DFT results

| compound | system | theory | stretched O–O distance of the dissociating bond in the transition state [Å] | imaginary frequency of the transition state (magnitude, rigid slab) [cm⁻¹] | net Bader charge on the adsorbate in the activated complex [e] | E$_{ZPE}$(TS) − E$_{ZPE}$(IS) [eV] |
|---|---|---|---|---|---|---|
| O$_{2}$* dissociation to 2 O* on Ru(10-15) + 1.2 dmbd/nm² | 1.69 nm² cell, dmbd: 2,3-dimethylbutadiene | rev-vdW-DF2 | 1.54 | 408 | -0.91 | -0.03 |